[r2SCAN+U+rVV10] NaTl2TiBr6 (space group P-1): Nv at 300 K = 1.8e+20 cm^-3, valence-band separation Ev1 − Ev2 within the VBM spin channel = 0.86 eV, energy offset to the valence-band maximum of the other spin channel = 0.90 eV
[r2SCAN] orthorhombic Ca-Pt-Sn compound CaPt2Sn4 (space group Pnma): ⟨q_Bader⟩(Ca) = 1.38 e, ⟨q_Bader⟩(Pt) = -1.38 e, ⟨q_Bader⟩(Sn) = 0.35 e
[r2SCAN shifted to the HSE06 gap] trigonal yttrium aluminum iridium oxide YAlIrO6 (space group P-31c): calculated absorption threshold measured from the band-gap energy = 0.28 eV, photon energy hν at the 10 per micron onset of direct absorption = 2.26 eV, optical absorption coefficient for vertical transitions at a wavelength of 589 nm = 2.4 per μm, theoretical maximum power conversion efficiency of a 0.5 μm thick solar cell from direct absorption = 18.6 %
[r2SCAN+rVV10] monoclinic C7H13CoN6 (space group P2_1/m): 11 component of the elastic stiffness tensor in Voigt notation = 41.4 GPa, 12 component of the elastic stiffness tensor in Voigt notation = 11.6 GPa, 13 component of the elastic stiffness tensor in Voigt notation = 17.1 GPa, 22 component of the elastic stiffness tensor in Voigt notation = 22.9 GPa, 23 component of the elastic stiffness tensor in Voigt notation = 4.3 GPa, 33 component of the elastic stiffness tensor in Voigt notation = 30.7 GPa
[r2SCAN+rVV10] monoclinic C15H9NO3 (space group P2_1): hole mass along the b-axis = 14 mₑ, hole effective mass at 2 degrees from the crystallographic a direction = 16 mₑ
[r2SCAN] tetragonal copper manganese antimonide Cu2MnSb (space group P4/mmm): E_f = 0.02 eV atom⁻¹
[r2SCAN+rVV10] trigonal Cd2 S1 Te1 (space group P3m1): mean atomic volume = 29.6 Å³/atom
[r2SCAN] tetragonal lanthanum iridium indium carbide La2IrInC (space group P4/mmm): orbital-resolved DOS at EF for La 5d (eV⁻¹ per La atom) = 0.53, orbital-resolved DOS at EF for La 4f (eV⁻¹ per La atom) = 0.12, orbital-resolved DOS at EF for Ir 5d (eV⁻¹ per Ir atom) = 0.55, orbital-resolved DOS at EF for In 5s (eV⁻¹ per In atom) = 0.055, orbital-resolved DOS at EF for In 5p (eV⁻¹ per In atom) = 0.74, orbital-resolved DOS at EF for C 2p (eV⁻¹ per C atom) = 0.20